HSE06 gives AgPdSn2 in P4/mmm an average DOS within approximately ±0.2 eV of the Fermi level of 0.369 states/eV per atom, an average v_F of 7.566 10⁵ m/s, an elastic stiffness coefficient c11 of 91.12 GPa, an elastic stiffness coefficient c12 of 61.91 GPa, an elastic stiffness coefficient c13 of 66.19 GPa and an elastic stiffness coefficient c33 of 94.76 GPa.